compound  symmetry  case  functional  remark  result
amorphous In-Ga-Zn-O (In:Ga:Zn = 1:3:2)  -  O atom (bonded to 1 In and 2 Ga; 3.38 Å from the defect) at an O vacancy (charge +2; the missing O was bonded to 2 Ga; nearest metals Ga at 1.6 Å, Ga at 2.7 Å, Zn at 2.8 Å, Ga at 3.1 Å and In at 3.5 Å)  LAK on r²SCAN geometries  such values missed their lab check; a learned potential made the glass; includes a lasting rearrangement of the glass  quadrupole coupling C_Q of ¹⁷O 5.13 MHz
AlN(10-10) surface with one NH2 bonded to each topmost Al atom and one H to each topmost N atom  -  reaction N-AlMeCl* + NH2 → N-AlMe(NH2)* + Cl (ligand's substitution by a radical; following N-H* + AlMe2Cl → N-AlMeCl* + CH4; the grafted Al is bonded to one N and one NH2 of the surface), 0.93 nm² surface cell  rev-vdW-DF2//r²SCAN+rVV10  not checked against measurements  reaction energy (from the separated reactants to the separated products) 0.70 eV; reaction energy (from the separated reactants to the adsorbed products, before desorption) -0.79 eV; desorption energy of the gaseous product 1.50 eV
solid C10H16N2S4Te (SMILES S=C(S[Te]SC(=S)N1CCCC1)N1CCCC1)  -  molecular solid, space group: P21/c, formula units per primitive cell: 4  r²SCAN+rVV10//rev-vdW-DF2  the same calculation in rev-vdW-DF2 missed its lab check on differences between like compounds  static sublimation energy (no vibrations) 175.4 kJ/mol; sublimation enthalpy at 298 K (estimated as the static energy minus 2RT) 170.4 kJ/mol
amorphous In-Ga-Zn oxide (In:Ga:Zn = 5:1:3)  -  O atom (neighbours Zn at 2.03 Å (which has 5 O), Zn at 2.06 Å (5 O), In at 2.08 Å (5 O), In at 2.32 Å (5 O)), defect-free, quenched sample 6, 1 eV broadening, energy scale calibrated to ZnO's measured peak  LAK with a full core hole on r²SCAN geometries  not checked against measurements; a learned potential made the glass  peak cross-section of the O K-edge absorption (1st of 4 peaks) 0.91 Mb; peak cross-section of the O K-edge absorption (2nd of 4 peaks) 0.69 Mb; peak cross-section of the O K-edge absorption (3rd of 4 peaks) 0.64 Mb; peak cross-section of the O K-edge absorption (4th of 4 peaks) 0.45 Mb
elementary step SiHCl3* → SiHCl2* + Cl* on NiSi(111) (Ni/Si termination, CH2CHCH2 precoverage 1.7 nm⁻²)  -  1.16 nm² surface supercell  harmonic transition-state theory on optB88-vdW//rev-vdW-DF2  the same calculation in rev-vdW-DF2 missed its lab check on clean surfaces' barriers; any barrier to entering the layer is left out; the saddle is mainly another motion than the bond's breaking  log10 of the reaction probability per collision from the gas (300 °C, if the layer doesn't block it) -2.0
Ru(acac)2(CO)2* → Ru(acac)(CO)2* + acac* step on Ru(0001) with 5.0 O per 100 Å² preadsorbed  -  1.59 nm² cell, acac: acetylacetonate  RPBE//rev-vdW-DF2  a lower path may have been missed; DFT didn't follow the whole path; the reactant is unbound in this method, so this means little  activation barrier from the adsorbed reactant 0.52 eV
adsorbed CH3CHNCH3 on Al-terminated NiAl(100)  -  -  rev-vdW-DF2  this method missed its lab check  adsorption energy (negative if bound) -2.46 eV; formation energy (against CH4(g), NH3(g) and H2(g)) 0.99 eV
alpha-aluminum(III) oxide  -  carbon at the aluminum position neighboring carbon at the aluminum position, charge +3, spin 1/2, about C1 symmetry, nucleus: Al with 5 O at 1.82 to 1.99 Å, 1.99 Å from the atom with the most spin  PBEsol on HSE06 geometries  the isotropic part lacks core polarization  isotropic ²⁷Al hyperfine coupling a -11.7 MHz; axial ²⁷Al hyperfine coupling b (A∥ = a + 2b) 0.59 MHz
monoclinic zirconium(IV) oxide  -  chlorine at the oxygen position neighboring nitrogen at the oxygen position, charge +3, spin 1/2, on the O site with 3 Zr at a mean 2.09 Å and the O site with 3 Zr at a mean 2.09 Å, about C1 symmetry, nucleus: O with 3 Zr at 2.07 to 2.14 Å, 2.7 Å from the atom with the most spin  r²SCAN on HSE06 geometries  in a test radical the isotropic part was over 25% off the all-electron value  isotropic ¹⁷O hyperfine coupling a -10.9 MHz; axial ¹⁷O hyperfine coupling b (A∥ = a + 2b) -5.58 MHz
the reaction RuF5* + Al* → RuF4* + AlF* on Al/Ru-terminated RuAl(110)  -  -  harmonic transition-state theory on r²SCAN+rVV10//rev-vdW-DF2  the same calculation in rev-vdW-DF2 missed its lab check on barriers; the energy of spin polarization is rev-vdW-DF2's; the slab's lower magnetic state isn't used  log10 of the backward rate constant in s⁻¹ (300 °C, per site at unit coverages) -6.1
scission of a ring bond in cyclo[C(CH3)(NCH3)N(CH3)SiH]*, yielding SiHC(CH3)(NCH3)2*, on Ni(111)  -  -  harmonic transition-state theory on optB88-vdW//rev-vdW-DF2  the same calculation in rev-vdW-DF2 missed its lab check on barriers; only an estimate, as no saddle converged; further bonds break past the saddle  log10 of the forward rate constant in s⁻¹ (200 °C) -5.3; log10 of the forward rate constant in s⁻¹ (300 °C) -2.1; log10 of the forward rate constant in s⁻¹ (400 °C) 0.1; log10 of the backward rate constant in s⁻¹ (300 °C) 4.4
Al  Fm-3m  randomly placed W atoms on Al sites, 2.9 per 100 lattice sites  r²SCAN on PBEsol geometries  -  density of states at the Fermi level 0.37 states/(eV atom)
reaction Pt(CH2CHCH2)2* → Pt(CH2CHCH2)(CH2CHCH)* + H* on Si-terminated PtSi(011) (axes b < a < c) precovered with 3.8 CH2CHCH2 per nm²  -  1.58 nm² surface supercell  harmonic transition-state theory on optB88-vdW//rev-vdW-DF2  the same calculation in rev-vdW-DF2 missed its lab check on clean surfaces' barriers; the layer rearranges into a higher form than its reference, and a lower one may exist; may be too fast, as any rise to the separated fragments isn't counted  log10 of the forward rate constant in s⁻¹ (200 °C) -3.8; log10 of the forward rate constant in s⁻¹ (300 °C) -0.8; log10 of the forward rate constant in s⁻¹ (400 °C) 1.3
polar orthorhombic (Pca21) Hf0.75Zr0.25O2 with Y on 12.5% of the cation sites and compensating vacancies on 3.12% of the O sites  -  stress-free, one quasi-random Hf21Zr7Y4O62 cell  r²SCAN+rVV10  not checked against measurements  Hill bulk modulus 212 GPa; Hill shear modulus 93 GPa
ZrO2:Tb (Pca2₁, 12.5% cation-site substitution, 3.12% of O sites vacant for charge balance)  -  stress-free, one Zr28Tb4O62 SQS, monodomain, 1 = long axis, 3 = polarization direction with fluorite as the nonpolar reference  DFT-HSE06  not checked against measurements; a more distorted form of the stress-free polar phase is lower  elastic constant C11 322 GPa; elastic constant C22 368 GPa; elastic constant C33 382 GPa; elastic constant C23 132 GPa; elastic constant C13 106 GPa; elastic constant C12 131 GPa
amorphous ternary oxide containing indium and gallium in a mole ratio of 2 to 1  -  O atom (bonded to 2 In and 1 Ga; 3.02 Å from the defect) at an O vacancy (charge +2; the missing O was bonded to 3 In; nearest metals In at 2.3 Å, In at 2.6 Å, Ga at 2.9 Å, In at 3.3 Å and Ga at 3.4 Å)  DFT-r2SCAN  such values missed their lab check; a learned potential made the glass  quadrupole coupling C_Q of ¹⁷O 4.39 MHz; field-gradient asymmetry η 0.52
5-atom Co cluster on TiN(111) terminated by a complete NH layer at the positions of the next N layer  -  not reacted with the substrate  RPBE  the same calculation in r2SCAN+rVV10 missed its lab check; rests on an intact structure that is metastable against reacting with the surface; an idealized termination; the flat form isn't level  energy of the heaped or upright form less the flat-lying form -0.96 eV
β-Ga2O3  C2/m  Mg on Ga's site next to Zn on Ga's site, in its lowest form at each charge  DD-r²SCAN  the spin is unsure; not checked against measurements  relaxation volume (charge 0) 8.3 Å³
reaction MoO2(acac)2* + H* → MoO2(acac)* + Hacac* on Mo(321) precovered with 7.8 H per nm²  -  1.67 nm² cell, Hacac: acetylacetone (enol), acac: acetylacetonate  rev-vdW-DF2  this method missed its lab check on clean surfaces' barriers; the barrier may be far too high, as the path may not begin at the reactant's lowest pose; the clean surface was searched harder than the layer; DFT didn't follow the whole path; the clean surface's cell may differ in width; the clean surface's value is doubtful; it binds differently on the clean surface  energy of the transition state less that on the clean surface, both relative to the gas 0.49 eV
Mg on B's site beside a vacancy of N in free-standing monolayer h-BN  -  -  DFT-HSE06  -  most stable charge with Fermi level in mid gap 0.00 e; highest stable charge 0.00 e; lowest stable charge -1 e
an α-In2Se3-type monolayer of In2SSe2 (S-In-Se-In-Se from the bottom)  -  the polar form is the one with its fourfold metal below, uniform polarization reversal at fixed lattice, starting with the fourfold metal below and sixfold above, s is the path length over all atoms  r²SCAN+rVV10  not checked against measurements  electrostatic potential step at s = 0.38 Å (vacuum above minus below) -1.25 V; electrostatic potential step at s = 0.77 Å (vacuum above minus below) -1.16 V; electrostatic potential step at s = 1.15 Å (vacuum above minus below) -1.01 V; electrostatic potential step at s = 1.54 Å (vacuum above minus below) -0.77 V; electrostatic potential step at s = 1.92 Å (vacuum above minus below) -0.45 V; electrostatic potential step at s = 2.3 Å (vacuum above minus below) -0.10 V
amorphous InGaZnO4 with 6.9 OH per nm²  -  surface Zn atom (bonded to 5 O; 3.2 Å below the adsorbate-free surface's top heavy atom) beside the adsorbed product of the step O-H* + O-AlMeCl* → (O)2AlCl* + CH4 (earlier: AlMe2Cl monomer binds at O-H and loses Me as CH4), coverage 0.86 per nm²  HSE06 ΔSCF on r²SCAN+rVV10 geometries  its lab check passed, but had no case like this; one small patch, and a learned potential made the glass; the surface is metastable, as it has a lower form; its calibration, in a metal, may not carry over; the product may have lower forms  core-level Zn 2p3/2 binding energy (from the vacuum level of the adsorbate-free surface, calibrated to one measured line) 1026.18 eV
gas-phase oxidative addition Ir(hfac)(CO)2 + SiH2Cl2 → IrH(SiHCl2)(hfac)(CO)2  -  hfac: hexafluoroacetylacetonate  ωB97M-V//ωB97X-D3(BJ)  this method missed its lab check on transition metals' reaction enthalpies  reaction enthalpy at 298 K -64.6 kJ/mol; Gibbs energy of reaction at 100 °C and 1 bar -3.6 kJ/mol; Gibbs energy of reaction at 200 °C and 1 bar 13.7 kJ/mol; Gibbs energy of reaction at 300 °C and 1 bar 30.9 kJ/mol; Gibbs energy of reaction at 400 °C and 1 bar 48.1 kJ/mol
SiO2 on (111) silicon  -  O atom (bonded to 2 Si at 1.62 to 1.63 Å with an angle of 168°; 2.2 Å from the defect's centre; 3.1 Å into the amorphous SiO2 from the interface) at an O vacancy (charge 0; 1.0 Å into the amorphous SiO2 from the interface) in a stack  r²SCAN ΔSCF on HSE06 geometries  atoms' shifts narrowly missed their lab check; one small model of the interface  core-level O 1s binding-energy shift (relative to the mean line inside the amorphous SiO2 without the defect) -0.33 eV